Simulation summary

Y$_{2}$CoPt$_{3}$Ga$_{4}$ [P$\bar{4}$m2, #115]; r2SCAN (remark: metallic, and in good metals electrons carry most of the heat); Pugh's ratio B/G: 4.99; P-wave velocity V$_{P}$: 3.97 km/s; shear-wave speed c$_{s}$: 1.58 km/s; Debye velocity: 1.79 km/s; T$_{D}$: 204 K; κ$_{min}$: 0.58 W/mK
C$_{15}$H$_{21}$Br$_{3}$ [R3, #146]; r2SCAN+rVV10; electron band mass: 3.90 mₑ
Sr$_{3}$Au$_{3}$Sn$_{8}$ [C2/m, #12]; r2SCAN; number of electrons in occupied 5d states per Au atom: 9.7; mean energy of the filled gold 5d states measured from the Fermi level: -4.94 eV; number of electrons in occupied 5s states per Sn atom: 1.6; mean energy of the filled tin 5s states measured from the Fermi level: -7.25 eV; number of electrons in occupied 5p states per Sn atom: 2.9; mean energy of the filled tin 5p states measured from the Fermi level: -3.12 eV
CdZn2(PO4)2 [P-1]; r2SCAN shifted to the HSE06 gap; refractive index extrapolated to infinite wavelength: 1.72; high-frequency dielectric constant: 2.94; RI at 589 nm: 1.73; long-wavelength refractive-index anisotropy: 0.039; birefringence at a wavelength of 589 nm: 0.041; Abbe number: 61